Computed values

Compound & Space group & Functional & Logarithmic volume derivative of the magnetic moment & Bulk modulus −V(∂P/∂V) [GPa] \\
\hline
TiNbMn2 & Fm-3m & DFT-r2SCAN & 6.68 & 186 \\
V$_{4}$Cr$_{3}$Rh & P4/mmm, no. 123 & DFT-r2SCAN & 4.71 & 149 \\
CaMnFeAs$_{2}$ & I$\bar{4}$m2, no. 119 & DFT-r2SCAN & 0.51 & 57.3 \\
Mn3Fe8Si5 & Pm-3m & DFT-r2SCAN & 2.00 & 235 \\
La2Sc2BiSb & I4mm & r2SCAN+rVV10 & 0.44 & 62.0 \\
Cu$_{2}$ZnMnS$_{4}$ & I$\bar{4}$2m, no. 121 & DFT-r2SCAN & 0.98 & 76.1 \\
Hf$_{3}$FeRu$_{2}$ & P4/mmm, no. 123 & DFT-r2SCAN & 2.96 & 190 \\
FeSnRuO$_{6}$ & P4$_{2}$nm, no. 102 & r2SCAN+U & 0.29 & 208 \\
Y$_{2}$Fe$_{5}$B$_{4}$ & Fmmm, no. 69 & DFT-r2SCAN & 1.63 & 160 \\
Ta$_{2}$NiPt$_{9}$ & P4/mmm, no. 123 & DFT-r2SCAN & 1.59 & 258 \\
Nb2Cu3Zn & P63/mmc & DFT-r2SCAN & 0.71 & 172 \\
SrPtSbO$_{6}$ & P312, no. 149 & DFT-r2SCAN & 0.03 & 92.9 \\